{"formula": "tetragonal (P42/nmc) HfO₂ co-doped with La on 12.5% and Ge on 6.25% of the cation sites, with compensating vacancies on 3.12% of the O sites", "case": "stress-free, one quasi-random Hf26La4Ge2O62 cell", "xc": "r²SCAN+rVV10", "remark": "the tetragonal cell is distorted, and is tetragonal only on average", "⟨Z*⟩ of La [e]": 4.23, "⟨Z*⟩ of Hf [e]": 5.18, "⟨Z*⟩ of Ge [e]": 3.89, "⟨Z*⟩ of O [e]": -2.57}
{"formula": "monoclinic (P21/c) HfO2 with La on 18.8% of the cation sites and compensating vacancies on 4.69% of the O sites", "case": "stress-free, one quasi-random Hf26La6O61 cell", "xc": "r²SCAN+rVV10", "⟨Z*⟩ of La [e]": 4.27, "⟨Z*⟩ of Hf [e]": 5.02, "⟨Z*⟩ of O [e]": -2.56}
{"formula": "La-doped monoclinic Hf₀.₅Zr₀.₅O₂ (P21/c) with La on 12.5% of cation sites and charge-compensating vacancies on 3.12% of O sites", "case": "clamped to the polar phase's (001) plane at 0% biaxial strain, in its own lowest orientation, one quasi-random Hf14Zr14La4O62 cell", "xc": "r²SCAN+rVV10", "⟨Z*⟩ of La [e]": 4.29, "⟨Z*⟩ of Hf [e]": 5.14, "⟨Z*⟩ of Zr [e]": 5.19, "⟨Z*⟩ of O [e]": -2.61}
{"formula": "charge-compensated La-doped tetragonal HfO₂ (P42/nmc) with La on 12.5% of cation sites and vacancies on 3.12% of O sites", "case": "stress-free, one quasi-random Hf28La4O62 cell", "xc": "r²SCAN+rVV10", "remark": "the tetragonal cell is distorted, and is tetragonal only on average; nearer to cubic than to tetragonal", "⟨Z*⟩ of La [e]": 4.22, "⟨Z*⟩ of Hf [e]": 5.21, "⟨Z*⟩ of O [e]": -2.63}
{"formula": "lanthanum and aluminum co-doped monoclinic ZrO₂ (P21/c) on 6.25% and 6.25% of cation sites respectively, with 3.12% of O sites vacant for charge compensation", "case": "stress-free, one quasi-random Zr28La2Al2O62 cell", "xc": "r²SCAN+rVV10", "⟨Z*⟩ of La [e]": 4.26, "⟨Z*⟩ of Zr [e]": 5.23, "⟨Z*⟩ of Al [e]": 3.35, "⟨Z*⟩ of O [e]": -2.61}
{"formula": "polar Pca2₁ phase of HfO₂ with 12.5 cat.% La and 12.5 cat.% Ta", "case": "stress-free, one quasi-random Hf24La4Ta4O64 cell", "xc": "r²SCAN+rVV10", "remark": "the polar phase is strongly distorted", "⟨Z*⟩ of La [e]": 4.28, "⟨Z*⟩ of Hf [e]": 5.26, "⟨Z*⟩ of Ta [e]": 6.13, "⟨Z*⟩ of O [e]": -2.62}
{"formula": "polar orthorhombic (Pca21) Hf₀.₅Zr₀.₅O₂ with La on 6.25% of the cation sites and compensating vacancies on 1.56% of the O sites", "case": "(001) film at +3% biaxial strain, one quasi-random Hf15Zr15La2O63 cell", "xc": "r²SCAN+rVV10", "⟨Z*⟩ of La [e]": 4.25, "⟨Z*⟩ of Hf [e]": 5.23, "⟨Z*⟩ of Zr [e]": 5.28, "⟨Z*⟩ of O [e]": -2.64}
{"formula": "polar orthorhombic (Pca21) ZrO₂ with La on 6.25% of the cation sites and compensating vacancies on 1.56% of the O sites", "case": "(001) film at +1% biaxial strain, one quasi-random Zr30La2O63 cell", "xc": "r²SCAN+rVV10", "⟨Z*⟩ of La [e]": 4.30, "⟨Z*⟩ of Zr [e]": 5.35, "⟨Z*⟩ of O [e]": -2.68}